First-principles data

According to HSE06 with spin-orbit coupling, MgHg2Se3 (Imm2) has a valley splitting energy at the top of the valence band with the HSE06 hybrid functional of 0.000 meV and an Eg^dir − Eg (HSE06+SOC) of 0.00 eV.